Calculated properties

At the MP2 (PySCF) level, the insertion of InI into the H₃Si–SiH₃ bond shows an E(TS) − E(separated reactants) for insertion of 191.76 kJ mol⁻¹, an overall reaction energy of 18.18 kJ mol⁻¹ and a S–T gap of the attacking species of 302.70 kJ mol⁻¹.
According to ωB97M-V (PySCF, def2-TZVPD, basis: jun-cc-pV(T+d)Z), the insertion of GeCl₂ into the H₃C–SiH₃ bond has an E(TS) − E(separated reactants) for insertion of 175.80 kJ mol⁻¹ and an overall reaction energy of -39.38 kJ mol⁻¹.